Simulation summary

cubic zinc-blende AlN with 12.5% of the cations substituted by Mg and 12.5% by Sn, σ = 0, single SQS configuration, Al36Mg6Sn6N48; r²SCAN+rVV10; effective coordination number of Al: 4.0; average bond distance of Al to its bonded neighbors: 1.899 Å; effective coordination number of Sn: 4.0; average bond distance of Sn to its bonded neighbors: 2.049 Å; effective coordination number of Mg: 4.0; average bond distance of Mg to its bonded neighbors: 2.047 Å
zincblende Al0.75Sc0.25N with 4.17% B cation substitution, σ = 0, single SQS configuration, Al34Sc12B2N48; r²SCAN+rVV10; effective coordination number of Al: 4.0; average bond distance of Al to its bonded neighbors: 1.904 Å; effective coordination number of Sc: 4.0; average bond distance of Sc to its bonded neighbors: 2.063 Å; effective coordination number of B: 3.9; average bond distance of B to its bonded neighbors: 1.668 Å
Pca21-phase ZrO2 doped with 12.5% Al and 6.25% Si (cation-site basis) and containing 3.12% compensating O vacancies (O-site basis), σ = 0, single SQS configuration, Zr26Al4Si2O62; r²SCAN+rVV10 (remark: the polar phase is strongly distorted); effective coordination number of Al: 5.2; average bond distance of Al to its bonded neighbors: 1.924 Å; effective coordination number of Zr: 6.1; average bond distance of Zr to its bonded neighbors: 2.116 Å; effective coordination number of Si: 4.0; average bond distance of Si to its bonded neighbors: 1.662 Å
AlN with 16.7% cation-site In doping in the layered-hexagonal (h-BN-type) phase, layers held planar, on a wurtzite-phase (0001) template at +1% epitaxial strain, single quasirandom Al40In8N48 supercell; r²SCAN+rVV10; effective coordination number of Al: 3.4; average bond distance of Al to its bonded neighbors: 1.840 Å; effective coordination number of In: 4.0; average bond distance of In to its bonded neighbors: 2.071 Å; effective coordination number of N: 3.3; average bond distance of N to its bonded neighbors: 1.860 Å
AlN with 33.3% cation-site In doping in the layered-hexagonal (h-BN-type) phase, layers held planar, on a wurtzite-phase (0001) template at -2% epitaxial strain, single quasirandom Al32In16N48 supercell; r²SCAN+rVV10; effective coordination number of Al: 3.4; average bond distance of Al to its bonded neighbors: 1.806 Å; effective coordination number of In: 3.3; average bond distance of In to its bonded neighbors: 2.032 Å; effective coordination number of N: 3.0; average bond distance of N to its bonded neighbors: 1.847 Å
wurtzite AlN with In on 12.5% of the cation sites and La on 12.5% of the cation sites, stress-free, one quasi-random Al36In6La6N48 cell; r²SCAN+rVV10; effective coordination number of Al: 4.0; average bond distance of Al to its bonded neighbors: 1.914 Å; effective coordination number of La: 3.9; average bond distance of La to its bonded neighbors: 2.330 Å; effective coordination number of In: 4.0; average bond distance of In to its bonded neighbors: 2.149 Å
rocksalt-structured AlN with 8.33% of its cation sites taken by Mg and 8.33% by Si, σ = 0, single SQS configuration, Al40Mg4Si4N48; r²SCAN+rVV10; effective coordination number of Al: 5.9; average bond distance of Al to its bonded neighbors: 2.018 Å; effective coordination number of Si: 5.9; average bond distance of Si to its bonded neighbors: 1.935 Å; effective coordination number of Mg: 6.0; average bond distance of Mg to its bonded neighbors: 2.101 Å
Pca21-phase Hf0.5Zr0.5O2 doped with 6.25% Al and 6.25% Sc (cation-site basis) and containing 3.12% compensating O vacancies (O-site basis), σ = 0, single SQS configuration, Hf14Zr14Al2Sc2O62; r²SCAN+rVV10 (remark: a more distorted form of the stress-free polar phase is lower); effective coordination number of Al: 5.0; average bond distance of Al to its bonded neighbors: 1.904 Å; effective coordination number of Hf: 6.6; average bond distance of Hf to its bonded neighbors: 2.123 Å; effective coordination number of Zr: 6.5; average bond distance of Zr to its bonded neighbors: 2.134 Å